Within DFT-LDA, a (001)-cut slab of Au2Ni (around 13 Å in thickness) is found to have a net magnetic moment of 0.1 μB per atom.